rhombohedral Hf2ZrC2 (R-3m) | r2SCAN | density of states at the Fermi level with spin-orbit coupling 0.51 per eV per atom | cohesive energy with SOC 7.45 eV atom⁻¹
tetragonal GdPdSb2 (P4/nmm) | r2SCAN | density of states at the Fermi level with spin-orbit coupling 0.55 per eV per atom
rhombohedral Pt2Se3 (R-3m) | r2SCAN+rVV10 | density of states at the Fermi level with spin-orbit coupling 0.25 per eV per atom
tetragonal Ti15TaO32 (P-4m2) | r2SCAN+U | density of states at the Fermi level with spin-orbit coupling 0.10 per eV per atom